Simulation summary

rhombohedral KPrTe<sub>2</sub> (0001) covered by orthorhombic Sr<sub>2</sub>Si (010)
functional: r2SCAN+rVV10 with HSE06 band edges
remark: 4f levels left out
valence offset (film less substrate): 1.32 eV
conduction offset (film less substrate): 0.51 eV